Calculated properties

- kotulskite (PdTe): r²SCAN rms displacement along one axis at 298 K (Pd) 0.108 Å, rms displacement along one axis at 298 K (Te) 0.099 Å
- ordered BaSe0.2S0.8 (space group Immm, no. 71): r²SCAN+rVV10 rms displacement along one axis at 298 K (Ba) 0.099 Å, rms displacement along one axis at 298 K (Se) 0.102 Å, rms displacement along one axis at 298 K (S) 0.105 Å
- MnSn2(BO3)2 (space group C2/m, no. 12), temperature: 600 K: r²SCAN+U+rVV10 frequency below which heat is carried (50%) 44 cm-1, frequency below which heat is carried (90%) 179 cm-1
- Ga2MoO6 (space group P4_2/mnm, no. 136), free carriers (electrons): r²SCAN+SOC (remark: The undoped crystal's own electrons and holes change the coefficient by 10 μV/K or more up to 10¹⁸ per cm³ at 900 K, and the second set's often at heavier doping and lower temperature too. Those values hang on the gap, and on giving electrons and holes the same relaxation time. r2SCAN usually makes a gap too narrow. HSE06 gives these bands a gap of 2.00 eV) Seebeck coefficient at 900 K (doping 1e+18 per cm³) -568 μV/K, Seebeck coefficient at 900 K (doping 1e+19 per cm³) -427 μV/K, Seebeck coefficient at 900 K (doping 1e+20 per cm³) -237 μV/K, Seebeck coefficient at 900 K (doping 1e+21 per cm³) -91 μV/K
- MgZn2(AsO4)2 (space group P2_1/c, no. 14), p-type conduction: r²SCAN+SOC Seebeck coefficient at 300 K (doping 1e+18 per cm³) 754 μV/K, Seebeck coefficient at 300 K (doping 1e+19 per cm³) 556 μV/K, Seebeck coefficient at 300 K (doping 1e+20 per cm³) 358 μV/K, Seebeck coefficient at 300 K (doping 1e+21 per cm³) 167 μV/K
- SrMnTi(PO4)3 (space group Cc, no. 9): HSE06 electronic permittivity 3.20, refractive index 1.79, birefringence 0.055, reflectance below the gap 0.080, electronic polarisability 23.7 Å³ per formula unit
- YBiOS2 (space group P4/nmm), at 300 K: r²SCAN+rVV10 frequency below which heat is carried in 100 nm grains (50%) 97 cm-1, frequency below which heat is carried in 100 nm grains (90%) 409 cm-1
- BaCuScTe3 (space group Cmcm, no. 63), free carriers (electrons): r²SCAN+SOC (remark: The undoped crystal's own electrons and holes change the coefficient by 10 μV/K or more up to 10¹⁸ per cm³ at 300 K, up to 10¹⁹ at 600 K and up to 10²⁰ at 900 K, and the second set's often at heavier doping and lower temperature too. Those values, of which some even have their sign reversed, hang on the gap, and on giving electrons and holes the same relaxation time. r2SCAN usually makes a gap too narrow. HSE06 gives these bands a gap of 0.60 eV) Seebeck coefficient at 600 K (doping 1e+18 per cm³) -11 μV/K, Seebeck coefficient at 600 K (doping 1e+19 per cm³) -275 μV/K, Seebeck coefficient at 600 K (doping 1e+20 per cm³) -162 μV/K, Seebeck coefficient at 600 K (doping 1e+21 per cm³) -56 μV/K